Calculated properties

According to r2SCAN+rVV10//rev-vdW-DF2, the elementary step SiClI3* → SiI3* + Cl* at the Co/Si-terminated (110) surface of CoSi2 (remark: not checked against measurements) has a reaction energy (each species adsorbed separately) of -1.26 eV. According to DFT (PBEsol), a single Rh adatom on Rh(111) with 1/4 ML of adsorbed N (remark: not checked against measurements; the search for paths was incomplete; the added element's arrangement is assumed) has a hopping diffusion barrier in the easiest direction of 0.805 eV. At the LAK on r2SCAN geometries level, a Ga atom (bonded to 5 O; 3.61 Å from the defect) at interstitial H (charge -1; as H on metal; nearest metals Ga at 1.5 Å, Ga at 2.6 Å, Ga at 2.6 Å, In at 2.9 Å and Zn at 3.2 Å) in amorphous 1:4:1 indium-gallium-zinc oxide (remark: such values missed their lab check; a learned potential made the glass; usually not the lowest form at this charge; includes a lasting rearrangement of the glass) shows a quadrupole coupling C_Q of ⁷¹Ga of 15.6 MHz. According to RPBE on r2SCAN geometries, N-site Sb (SbN) in TaN [P-6m2] (remark: not checked against measurements) has a solution energy (against bulk Sb and N2) of 10.17 eV. At the PBEsol ΔSCF on r2SCAN+rVV10 geometries level, a surface O atom (bonded to H and 2 Hf; donating an H bond to I; 0.1 Å above the adsorbate-free surface's top heavy atom) beside reacted HI (split into I (on Hf) and H (on O)) on clean (-111)-oriented monoclinic HfO2 surface (θ = 0.76 nm⁻²) (remark: its lab check passed, but had no case like this; other products may be lower) shows a core-level O 1s binding energy (from the vacuum level of the adsorbate-free surface, calibrated to one measured line) of 536.87 eV and a core-level O 1s binding-energy shift (relative to the substrate's own line) of 1.22 eV. According to HISS, B-site Mg (MgB) in cubic BN (μ_tot(q = +1) = 2 μB, μ_tot(q = 0) = 1 μB) (remark: such values missed their lab check) has an effective phonon energy (charge +1, along the +1/0 configuration coordinate) of 88 meV, a relaxation energy (charge 0, from the geometry of charge +1) of 0.61 eV, a Huang Rhys factor (charge 0, from the geometry of charge +1) of 5.5 and an effective phonon energy (charge 0, along the +1/0 configuration coordinate) of 100 meV. According to LAK on r2SCAN geometries, an O atom (bonded to 2 In and 2 Zn; 3.34 Å from the defect) at an O vacancy (charge +2; the missing O was bonded to 2 In and 2 Zn; nearest metals Zn at 1.7 Å, In at 2.2 Å, In at 2.3 Å, Zn at 2.9 Å and Zn at 3.2 Å) in amorphous ternary oxide containing indium and zinc in a mole ratio of 1 to 2 (remark: such values missed their lab check; a learned potential made the glass) has a quadrupole coupling C_Q of ¹⁷O of 1.69 MHz. At the PBEsol on r2SCAN geometries level, vacancy-mediated migration of Be in NiSi2 [Fm-3m] (Si-site substitutional–vacancy pair, vacancy also on the Si site) (remark: the same calculation in r2SCAN missed its lab check; an upper bound) shows an activation energy of diffusion at a fixed vacancy concentration of 1.56 eV. At the r2SCAN with semicore states level, a Ga atom (bonded to 4 O at 1.81 to 1.89 Å) in amorphous 3:2:1 indium-gallium-zinc oxide (melt-quench model no. 7, without defects) (remark: such values missed their lab check; a learned potential made the glass) shows a quadrupole coupling C_Q of ⁷¹Ga of -20.7 MHz. At the PBE0-D3(BJ)/SMD//B3LYP-D4 level, the reaction GeH3-H + OH⁻ in water with N(CH3)4⁺, breaking the Ge-H bond (explicit solvation by 3 extra waters, 1 molar etchant in preassociated form, associative channel) (remark: this method missed its lab check; the change with temperature is unreliable; rough, as its top isn't a saddle; ωB97M-V's barriers for Ge and SiGe are far above those from measured etch rates) shows a log10 of the Eyring rate per bond in s⁻¹ (80 °C, 1 mol/L of preassociated etchant) of -5.2. According to DFT (PBEsol), the band of the symmetric C-H stretch of CH3 bonded to Sn (2 modes per cell) at the reacting site after the step O-SnMe3* + H2O → O-SnMe2(OH)* + CH4 (earlier: SnMe4 binds at O-H and loses Me as CH4) on OH-terminated amorphous InGaZnO4 (6.9 OH nm⁻²) (simulation cell of 1.2 nm²) (remark: one small patch, and a learned potential made the glass; another conformer than in r2SCAN+rVV10; the product may have lower forms) has a mean length of the stretching bonds of 1.101 Å. At the r2SCAN with a full core hole level, a hydroxyl's O at interstitial H (charge +1) in amorphous 10:1:1 indium-gallium-zinc oxide (remark: such values missed their lab check; a learned potential made the glass; some sites aren't minima in HSE06; some sites include a lasting rearrangement of the glass) shows a shift of the onset of the O K-edge absorption (relative to the same atom without the defect, mean over the 6 sites where it's bonded to 2 In) of 1.86 eV, a shift of the onset of the O K-edge absorption (relative to the same atom without the defect, mean over the 7 sites where it's bonded to 2 In and 1 Zn) of 2.12 eV, a shift of the onset of the O K-edge absorption (relative to the same atom without the defect, mean over the 13 sites where it's bonded to 3 In) of 1.97 eV, a shift of the centroid of the O K-edge absorption (relative to the same atom without the defect, mean over 28 sites) of 1.01 eV, a shift of the centroid of the O K-edge absorption (relative to the same atom without the defect, lowest of 28 sites) of 0.57 eV and a shift of the centroid of the O K-edge absorption (relative to the same atom without the defect, highest of 28 sites) of 1.58 eV. At the PBE0-D3(BJ)//ωB97X-D3(BJ) level, the gas-phase silylation Sc(Me-amd)Cp2 + SiH4 → Sc(SiH3)Cp2 + HMe-amd (HMe-amd: N,N'-dimethylacetamidine, Me-amd: N,N'-dimethylacetamidinate) (remark: not checked against measurements; the saddle lies below the separated products) shows an activation enthalpy at 298 K (from separated reactants, singlet path) of 98.9 kJ/mol. At the DD-PBE0 on r2SCAN geometries level, interstitially incorporated Rh in amorphous MgSiO3 (defect charge +2, E_F at mid-gap, mean over cells (lowest-energy site in each)) (remark: not checked against measurements; a learned potential made the glass; the glass settled further in some cells) shows a solution energy (against a free Rh atom) of -1.91 eV. At the RPBE//rev-vdW-DF2 level, the Langmuir–Hinshelwood step ZrCpCl3* + AlI2* → ZrCpCl2* + AlClI2* on D0_23-type ZrAl3(110) with Al termination shows an activation barrier from the separately adsorbed reactants of 0.46 eV. At the r2SCAN+rVV10 level, Sb_3 on TiN(111):O, with O in all sites of the next N layer (lowest-energy geometry found, no chemical reaction with the support) (remark: this method missed its lab check; an idealized termination) shows a binding energy per atom against isolated adatoms (positive if bound) of 1.58 eV, an energy to detach one atom as an isolated adatom of 2.65 eV and a binding energy per atom against free atoms (positive if bound) of 2.22 eV. At the r2SCAN+rVV10 level, the band of the Hf-N stretch of NH bonded to Hf and Si (one mode per cell) at the reacting site after the step N-H* + HfCl4 → N-HfCl3* + HCl on Si(100)-(2×1), with one NH2 and one H on each dimer, and every NH2 on the same side of the row (1.2 nm² cell) (remark: the product may have lower forms) shows a mean length of the stretching bonds of 2.000 Å, a Cartesian force constant between the bond's two atoms (along the bond) of 17.6 eV/Å² and a share of the named motion in the band of 72 %. At the HSE06 on r2SCAN+rVV10 geometries level, wurtzite GaN with Zn on 16.7% of the cation sites and Zr on 16.7% of the cation sites ((0001) film at 0% biaxial strain, one quasi-random Ga32Zn8Zr8N48 cell, lowest unconstrained path found for polarization reversal in 48 formula units) (remark: not checked against measurements) shows a switching barrier of 82.7 meV per formula unit. According to G0W0@ωB97X-D3(BJ)//ωB97X-D3(BJ), gaseous AlF3 (name: aluminium trifluoride) (remark: not checked against measurements) has a binding energy of occupied level 2 (counted from the highest, with levels of like energy grouped) of 16.0 eV, a binding energy of occupied level 3 (counted from the highest, with levels of like energy grouped) of 16.5 eV, a binding energy of occupied level 4 (counted from the highest, with levels of like energy grouped) of 17.1 eV, a binding energy of occupied level 5 (counted from the highest, with levels of like energy grouped) of 18.3 eV and a binding energy of occupied level 6 (counted from the highest, with levels of like energy grouped) of 37.2 eV. At the transition-state theory on RPBE//r2SCAN+rVV10 level, the reaction H2O(g) + H* → OH* + H2(g) (exchange with a surface group; the molecule's H atom bonds to the surface group's H atom, and the rest of the molecule stays on the surface) at a surface Al atom on otherwise adsorbate-free AlN(10-10) surface (surface supercell of 1.23 nm²) (remark: not checked against measurements) shows a log10 of the rate constant of crossing the barrier in s⁻¹ (from the adsorbed state, 1100 °C) of 11.9, a log10 of the rate constant of crossing the barrier in s⁻¹ (from the adsorbed state, 1350 °C) of 12.2 and a log10 of the rate constant of crossing the barrier in s⁻¹ (from the adsorbed state, 1600 °C) of 12.4. According to r2SCAN meta-GGA, the 96 O atoms in amorphous In-Zn oxide (In:Zn = 2:1) (defect-free, quenched sample 8) (remark: not checked against measurements; a learned potential made the glass) has a mean initial-state O 1s binding-energy shift (of the 10 bonded to 2 In and 1 Zn, relative to the mean of all) of -0.39 eV, a mean initial-state O 1s binding-energy shift (of the 19 bonded to 2 In and 2 Zn, relative to the mean of all) of 0.01 eV, a mean initial-state O 1s binding-energy shift (of the 11 bonded to 3 In, relative to the mean of all) of -0.12 eV, a mean initial-state O 1s binding-energy shift (of the 29 bonded to 3 In and 1 Zn, relative to the mean of all) of 0.13 eV, a mean initial-state O 1s binding-energy shift (of the 19 bonded to 4 In, relative to the mean of all) of 0.13 eV and a mean initial-state O 1s binding-energy shift (of the 4 bonded to 1 In and 3 Zn, relative to the mean of all) of -0.01 eV. According to RPBE//r2SCAN+rVV10, the removal of one surface atom as AsCl3(g) on clean In0.5Ga0.5As(110) surface after uptake of 4.1 Cl atoms/nm² (cell area 1.46 nm²) (remark: not checked against measurements; a rebuilt layer, which a real surface needn't reach; an upper bound; the alloy is an ordered stand-in) has a removal energy (at the easiest site found, with any ligands taken from the surface) of 1.77 eV. At the DD-PBE0 on HSE06 geometries level, Si-site vanadium in 3C-SiC [F-43m] (3C polytype, charge -1, spin 1, about Td symmetry, nucleus: C with 4 Si at 1.87 to 1.89 Å, 4.78 Å from the atom with the most spin, mean of 12 alike) shows an isotropic ¹³C hyperfine coupling a of 1.13 MHz, an axial ¹³C hyperfine coupling b (A∥ = a + 2b) of 0.16 MHz and a net spin on the atom (in its Voronoi cell) of 0.001 electrons. At the ωB97M-V//ωB97X-D3(BJ) level, the gas-phase reaction e + WCl5(NiPr2) → WCl4(NiPr2) + Cl⁺ + 2e (remark: not checked against measurements) shows a thermochemical threshold energy at 0 K of 14.62 eV. According to RPBE//rev-vdW-DF2, the reaction CH3OH* → CH3O* + H* on Ir(111) precovered with 1.9 acac per nm² (1.61 nm² cell, acac: acetylacetonate) (remark: the barrier may be too high, as the path starts above the reactants' lowest state; any barrier to entering the layer is left out) has an energy of the transition state relative to the gas-phase reactant of 0.71 eV. According to r2SCAN on PBEsol geometries, W-site Zr at an edge dislocation with b ∥ ⟨100⟩ in W [Im-3m] (dislocation with b = ⟨100⟩ lying along ⟨011⟩ in the (011) slip plane, defect–image distance 8.9 Å along the line) (remark: this method missed its lab check) has a binding energy to the dislocation (positive if they attract) of 1.62 eV. At the r2SCAN meta-GGA level, an O atom (bonded to 3 Ga; 3.28 Å from the defect) at an O vacancy (charge +2; the missing O was bonded to 2 Ga and 1 Zn; nearest metals Zn at 2.2 Å, Ga at 2.9 Å, Ga at 3.4 Å, Ga at 3.4 Å and Zn at 3.4 Å) in amorphous Ga-Zn oxide (Ga:Zn = 2:1) (remark: such values missed their lab check; a learned potential made the glass; includes a lasting rearrangement of the glass) shows a quadrupole coupling C_Q of ¹⁷O of 6.32 MHz and a field-gradient asymmetry η of 0.29. According to HSE06 hybrid DFT, a single In vacancy near where Al2O3 meets the As-terminated (001) face of In0.5Ga0.5As (depth 2.3 Å in In0.5Ga0.5As from interface 2, the lower (001) In0.5Ga0.5As face, As-terminated, in contact with Al2O3, bonded to 4 As) (remark: one site in one model; one charge is only metastable; the defect moves or rebonds away from this site; includes a wider rearrangement of the stack; this method missed its lab check; includes rebonding) has a mass-weighted displacement ΔQ between the charge states (+1/-2) of 26.9 amu^½ Å. According to r2SCAN+rVV10, P on Al's site in GaAlSb2 [P-4m2] (an ordered alloy) has a unpaired electrons (charge +2) of 0.0, a unpaired electrons (charge +1) of 1, a unpaired electrons (charge 0) of 0.0 and a local moment on the P atom (charge +1, in its PAW sphere) of 0.08 μB. At the r2SCAN with semicore states level, an O atom (bonded to 2 In and 2 Zn at 1.94 to 2.16 Å) in amorphous In-Zn oxide (In:Zn = 1:1) (defect-free, quenched sample 5) (remark: such values missed their lab check; a learned potential made the glass) shows a quadrupole coupling C_Q of ¹⁷O of -2.49 MHz. At the RPBE//rev-vdW-DF2 level, Br–H bond cleavage in HBr* on Si-terminated tetragonal MoSi2(112) precovered to 6.5 Br per nm² (A = 1.24 nm²) (remark: the layer has a lower arrangement that the search missed; the surface itself rearranges) shows an energy of the transition state relative to the gas-phase reactant of 1.05 eV and an energy of the transition state less that on the clean surface, both relative to the gas of 0.94 eV. At the LAK ΔSCF on r2SCAN geometries level, a hydroxyl's O at an O vacancy holding two H (charge +2) in amorphous ternary oxide containing indium and gallium in a mole ratio of 1 to 1 (remark: a learned potential made the glass; some sites aren't minima in HSE06) shows a scatter (1σ) of the core-level O 1s binding-energy shift (over 8 sites) of 0.20 eV.